Simulation summary

## Co2AlSi2 (P-3m1), magnesium-on-cobalt substitution, 1 in 12
HSE06 hybrid DFT results
density of electronic states g(E) within roughly 0.4 eV on either side of the Fermi level: 0.178 states/eV per atom

## Ge2Sb2Se5 (P-3m1), 2D form, 1 layer
rev-vdW-DF2 results
E_vac − E_CBM: 4.87 eV

## Y7ScO12 (Pm)
DFT (PBEsol) results
theoretical bandgap: 2.68 eV

## La2Ir3CoSi4 (P-4m2), neutral silicon antisite on the iridium site (site 1 of 3), 30-atom cell, from the pure elements
DFT (PBEsol) results
formation energy E_f: 1.48 eV

## InAl3N3P (P3m1), Se substituting for P, 1 in 4
r2SCAN+SOC results
density of electronic states g(E) within roughly 0.4 eV on either side of the Fermi level: 0.061 states/eV per atom

## LiSrP (P-6m2), lanthanum-on-strontium substitution, 1 in 8
DFT (PBEsol) results
net spin magnetization integrated over the cell: 0.926 Bohr magnetons
max. atomic spin moment ms: 0.086 Bohr magnetons

## Cs2RbTaS2Se2 (Fmm2)
r2SCAN meta-GGA results
formation enthalpy: -1.42 eV per atom

## Rb3MgH5 (I4/mcm), Ga substituting for Mg, 1 in 4
HSE06 hybrid DFT results
remark: doubtful: it includes the strain energy of another functional's geometry
substitution energy: 1.80 eV